Computed values

According to DFT (r2SCAN), rhombohedral Cd2ScSbO6 (space group R3) has a formation energy of -2.08 eV per atom.
At the r2SCAN+rVV10 level, CsOsOBr4 (space group C2/m) shows an energy above hull of 53 meV/atom, a cohesive energy of 3.52 eV/atom and a density of 5.71 g/cm³.
According to r2SCAN+rVV10, triclinic C16H28N2O4 (space group P-1) has an electron mass (at 7° from b) of 20 m_e and an electron mass (at 10° from a) of 46 m_e.
According to DFT (r2SCAN), monoclinic RbAcHgO3 (space group P21/m) has an electron mass (at 2° from the normal to the ab plane) of 0.64 m_e, an electron mass (at 2° from a) of 0.90 m_e and an electron mass (along b) of 0.91 m_e.
At the DFT (r2SCAN) level, tetragonal AgAu2Zn (space group P4/mmm) shows a shear modulus of 23.2 GPa, a Young's modulus of 65.6 GPa, a Poisson ratio of 0.42, a density of 14.3 g/cm³, a hydrostatic bulk modulus of 129 GPa and a universal anisotropy index of 4.1.
According to r2SCAN+U, tetragonal NiSbO4 (space group I41md) has a site moments (Ni) of 1.23 μB.
At the DFT (r2SCAN) level, Sr2Pd3AuAs4 (space group P-4m2) shows a reflectance (450 nm) of 33 %, a reflectance (550 nm) of 47 %, a reflectance (633 nm) of 57 % and a reflectance (650 nm) of 59 %.
According to r2SCAN+rVV10 shifted to the HSE06 gap, trigonal In2HfF6 (space group P-3m1) has a refractive index at 589 nm (across c) of 1.95 and a refractive index at 589 nm (along c) of 1.82.
According to DFT (r2SCAN), Mg2HfZn3 (space group P4/mmm) has a shear modulus of 45.7 GPa, a Young's modulus of 114 GPa, a Poisson ratio of 0.24, a density of 6.78 g/cm³, a hydrostatic bulk modulus of 73.8 GPa and a universal anisotropy index of 1.5.
At the DFT (r2SCAN) level, ThIn (space group Pbcm) shows a width of hyperbolic range of 0.00 eV and a mean interband ε2 from 800 to 2500 nm of 45.
According to DFT (r2SCAN), hexagonal YbHgPb (space group P63/mmc) has a mean Bader basin volume (Yb) of 19.3 Å³, a mean Bader basin volume (Hg) of 29.4 Å³ and a mean Bader basin volume (Pb) of 31.9 Å³.
According to DFT (r2SCAN), hexagonal BaCaPt8B2 (space group P6/mmm) has a bulk modulus of 171 GPa.
According to DFT (r2SCAN), RuTa2O7F (space group Cmmm) has a largest spin moment within a sphere of 1.32 μB.
According to DFT (r2SCAN), Y2ScZrO (space group P4/mmm) has a mean Bader basin volume (Y) of 19.7 Å³, a mean Bader basin volume (Sc) of 16.7 Å³, a mean Bader basin volume (Zr) of 39.4 Å³ and a mean Bader basin volume (O) of 13.3 Å³.
According to DFT (r2SCAN), hexagonal La2AgAuSi2 (space group P-6m2) has a mean interband ε2 from 800 to 2500 nm of 25.
At the DFT (r2SCAN) level, rhombohedral YNiCu2 (space group R3m) shows a width of hyperbolic range of 0.00 eV and a mean interband ε2 from 800 to 2500 nm of 36.
According to DFT (r2SCAN), hexagonal Cu3Au3Ga (space group P63/m) has a states at Fermi level with spin-orbit coupling of 0.27 per eV per atom.
According to DFT (r2SCAN), monoclinic Sr2Ni2Sn2N (space group C2/m) has an interband ε2 (3 eV) of 7.6 and an interband ε2 (5 eV) of 5.2.
According to DFT (r2SCAN), orthorhombic SrB4O7 (space group Pmn21) has an elastic constant (C11) of 305 GPa, an elastic constant (C12) of 84.0 GPa, an elastic constant (C13) of 66.3 GPa, an elastic constant (C22) of 351 GPa, an elastic constant (C23) of 55.7 GPa and an elastic constant (C33) of 376 GPa.
According to DFT (r2SCAN), YMg2AgAu4 (space group R-3m) has an interband ε2 (0.5 eV) of 98, an interband ε2 (0.75 eV) of 60, an interband ε2 (1 eV) of 33, an interband ε2 (1.25 eV) of 23, an interband ε2 (1.5 eV) of 24 and an interband ε2 (2 eV) of 12.
According to DFT (r2SCAN), Rh2VSn (space group I4/mmm) has a sizes of spin moments (with spin-orbit coupling, V) of 1.80 μB.
According to DFT (r2SCAN), orthorhombic YbMgGe (space group Pnma) has a states at the Fermi level of 0.69 per eV per atom.
At the DFT (r2SCAN) level, monoclinic Pb8Zr5Ti3O24 (space group Pm) shows a hole mass (along b) of 0.44 m_e, a hole mass (at 4° from a) of 0.88 m_e and a hole mass (at 4° from the normal to the ab plane) of 1.1 m_e.
At the r2SCAN+rVV10 level, K3Pu2HfSe6 (space group C2/m) shows a states at Fermi level with spin-orbit coupling of 0.57 per eV per atom.